Hf2Te3Se3 in Pm | rev-vdW-DF2 | mean atomic volume: 26.9 Å³ per atom
hexagonal Sr1 Te1 in P63/mmc | hybrid DFT (HSE06) | mean atomic volume: 38.0 Å³ per atom